Simulation summary

## Ag (Fm-3m), N trapped at a vacancy, vacancies in equilibrium, under 1 bar each of NH3 and H2, if no compound forms
r2SCAN+rVV10 on rescaled r2SCAN geometries results
remark: not checked against measurements; a site further from the vacancy may bind it more
log10 of the solubility in N atoms per host atom (100 °C): -58.8
log10 of the solubility in N atoms per host atom (400 °C): -31.4
log10 of the solubility in N atoms per host atom (800 °C): -18.5